| Compound | Space group | Functional | Calculated band gap [eV] |
|---|---|---|---|
| As1 Ta1 | I41md | HISS | 0.00 |
| Fe2 Se2 Tl1 | I4/mmm | revTPSS | 0.00 |